DFT results

According to PBEsol, As incorporated on the Te sublattice (site 7 of 7) in monoclinic Hg6 Mg1 Te7 in Cm (1 in every 21 substituted) has a substitution energy of 0.89 eV.
According to r2SCAN, Al incorporated on the Ge sublattice (site 1 of 3) in orthorhombic ordered SrSi0.25Ge0.75 in Pmm2 (1 in every 12 substituted) has a substitution energy of 0.67 eV.
At the r2SCAN level, Zn incorporated on the Cu sublattice in tetragonal Ca1 Cu1 Y2 in P4/mmm (1 in every 8 substituted) shows a substitution energy of -0.28 eV.
At the LDA level, Mn incorporated on the Al sublattice in purple plague (AuAl2) (1 in every 16 substituted) (remark: doubtful: it includes the strain energy of another functional's geometry) shows a substitution energy of 1.90 eV.
According to SevenNet-0 (machine-learned potential), Zr incorporated on the Hf sublattice in tetragonal Hf2 N1 Ta1 Ti1 in P4/mmm (1 in every 12 substituted) has a substitution energy of 0.11 eV.
At the HSE06 level, Ti substituting for Hf in ScHfPt4In2 in P-6m2 (1 in 4) shows a substitution energy of 1.11 eV.
According to HSE06, In incorporated on the vanadium sublattice in A15 V3Sn (1 in every 24 substituted) (remark: doubtful: the cell isn't fully relaxed) has a substitution energy of 0.85 eV.
At the HSE06 level, Cu incorporated on the Cd sublattice in orthorhombic Cd2 Se3 Zn1 in Imm2 (1 in every 10 substituted) (remark: doubtful: it includes the strain energy of another functional's geometry) shows a substitution energy of 1.98 eV.
According to HSE06, Mn incorporated on the Bi sublattice in tetragonal bismuth oxytelluride in I4/mmm (1 in every 10 substituted) (remark: doubtful: the cell isn't fully relaxed) has a substitution energy of -0.92 eV.
At the HSE06 level, Ni incorporated on the Cu sublattice in monoclinic Ba2 Cu2 S1 Se2 in C2/m (1 in every 8 substituted) (remark: doubtful: it includes the strain energy of another functional's geometry) shows a substitution energy of -0.06 eV.
At the MACE-MPA-0 (machine-learned potential) level, In substituting for Au in PtPd2Au in C2/m (1 in 9) shows a substitution energy of -1.18 eV.
At the HSE06 level, Si incorporated on the N sublattice (site 2 of 4) in triclinic In3 N2 P1 in P1 (1 in every 16 substituted) (remark: doubtful) shows a substitution energy of 1.28 eV.
At the LDA level, P incorporated on the O sublattice (site 2 of 3) in monoclinic sulfur trioxide in P21/c (1 in every 24 substituted) (remark: doubtful: it includes the strain energy of another functional's geometry) shows a substitution energy of 5.44 eV.
According to MACE-MPA-0 (machine-learned potential), Si incorporated on the P sublattice in triclinic H1 Mg1 Na3 O8 P2 in P-1 (1 in every 6 substituted) has a substitution energy of 0.56 eV.
At the revTPSS level, Ni substituting for Cr in MgCr2O4 in I41/amd (1 in 8) (remark: doubtful: it includes the strain energy of another functional's geometry) shows a substitution energy of 3.29 eV.
At the MACE-MPA-0+D3(BJ) (machine-learned potential) level, Cl incorporated on the Se sublattice (site 3 of 3) in trigonal Sb1 Se1 in P-3m1 (1 in every 24 substituted) shows a substitution energy of -0.25 eV.